Simulation summary

GGA-PBE gives a (1 0 0)-oriented surface of D022 zirconium trialuminide (slab thickness = 4.0 Å) an avg. NN distance rNN of 2.738 Å, a separation of the film's two opposite outermost atomic planes of 2.258 Å and a shortest nearest-neighbor distance of 2.702 Å. GGA-PBEsol predicts that a (1 0 0)-oriented surface of murashkoite (iron monophosphide) (slab thickness = 5.1 Å) (remark: not the ground state) has an avg. NN distance rNN of 2.216 Å, a separation of the film's two opposite outermost atomic planes of 4.395 Å and a shortest nearest-neighbor distance of 2.197 Å.